trigonal ZrTi2S6 (P-3m1), neutral Zr_Ti center, supercell size: 36 atoms, reference: pure elements / r2SCAN+D3(BJ) / ΔEf -0.83 eV
trigonal AlGa5P6 (P3m1), neutral Ga_P center (site 2 of 6), supercell size: 36 atoms, reference: pure elements / PBEsol+D3(BJ) (remark: doubtful: it includes the strain energy of another functional's geometry) / ΔEf 2.29 eV
polar orthorhombic HfO2 (Pca21), neutral V_O center (4-fold site), O-rich case, periodic cell with 24 atoms / WC (remark: doubtful: it includes the strain energy of another functional's geometry) / ΔEf 6.47 eV
orthorhombic AlGa3N2As2 (Cmm2), neutral As_Ga center (site 1 of 2), supercell size: 32 atoms, reference: pure elements / PET-MAD-S 1.6 (machine-learned potential) / ΔEf 1.83 eV
FeCoNi2B4 (Pm), neutral Ni-on-B antisite (site 3 of 4), 32-atom cell, from the pure elements / DFT-r2SCAN / ΔEf 2.88 eV
tetragonal KNaCl2 (P4/mmm), neutral K_i center, supercell size: 32 atoms, reference: pure elements / DFT-r2SCAN / ΔEf 1.81 eV
TaMoC2 (P-6m2), neutral Mo vacancy, 36-atom cell, from the pure elements / DFT-r2SCAN / ΔEf 5.69 eV
6H-perovskite Ru2CaBa3O9, neutral V_Ru center, supercell size: 30 atoms, reference: pure elements / PET-OMat-S (machine-learned potential) / ΔEf 7.28 eV
SnGe3Si8 (P3m1), neutral Ge-on-Si antisite (site 3 of 8), 36-atom cell, from the pure elements / DFT-PBE / ΔEf -0.02 eV
hexagonal VWN2 (P63/mmc), neutral Vac_N center, supercell size: 32 atoms, reference: pure elements / SevenNet-l3i5 (machine-learned potential) / ΔEf 2.11 eV
trigonal Ga3PAs2 (P3m1), neutral V_P center, supercell size: 24 atoms, reference: pure elements / DFT-PBE / ΔEf 2.90 eV
monoclinic CuW2Ti2 (Cm), neutral V_W center (site 2 of 2), supercell size: 25 atoms, reference: pure elements / optB88-vdW (remark: doubtful: it includes the strain energy of another functional's geometry) / ΔEf 1.57 eV
monoclinic SnGe (P21/m), neutral Sn_i center, Sn-rich case, periodic cell with 24 atoms / PET-OMat-S (machine-learned potential) / ΔEf 1.95 eV
trigonal MoWS3Te (P3m1), neutral V_W center, supercell size: 24 atoms, reference: pure elements / PET-OMat-S (machine-learned potential) (remark: doubtful: it includes the strain energy of another functional's geometry) / ΔEf 2.85 eV
rhombohedral AlInSc2O6 (R3), neutral V_Al center, supercell size: 40 atoms, reference: pure elements / r2SCAN+D3(BJ)-ATM / ΔEf 13.34 eV
rhombohedral Bi2AgIrLu2 (R3m), neutral Lu_Ir center, supercell size: 24 atoms, reference: pure elements / DFT-PBE / ΔEf 4.03 eV